post-perovskite MgGeO3 was studied in PBE (remark: doubtful: it includes the strain energy of another functional's geometry), where its ΔE (vs. C2/c phase) equals 89.56 meV/atom.
SiO2 in No. 141 was studied in PBEsol (remark: doubtful), where its ΔE (vs. C2/c phase) equals 92.82 meV/atom.
R-Nb2O5 in C2/m was studied in MACE-MPA-0 (machine-learned potential) (remark: doubtful: it includes the strain energy of another functional's geometry), where its ΔE (vs. C2/c phase) equals -25.43 meV/atom.
Within WC, SbO2 in I41/amd (remark: doubtful: it includes the strain energy of another functional's geometry) is found to have a ΔE (vs. C2/c phase) of 218.1 meV/atom.
YMn2O4 in I41/a was studied in SevenNet-l3i5 (machine-learned potential) (remark: not the ground state), where its ΔE (vs. C2/c phase) equals 48.37 meV/atom.
paraelectric NbLiO3 was studied in PBE (remark: doubtful: it includes the strain energy of another functional's geometry), where its ΔE (vs. C2/c phase) equals 0.89 meV/atom.
ε-VPO5 in No. 9 was studied in PBE (remark: doubtful: it includes the strain energy of another functional's geometry), where its ΔE (vs. C2/c phase) equals -72.16 meV/atom.
hexagonal GeO2 was studied in PW91, where its ΔE (vs. C2/c phase) equals -31.30 meV/atom.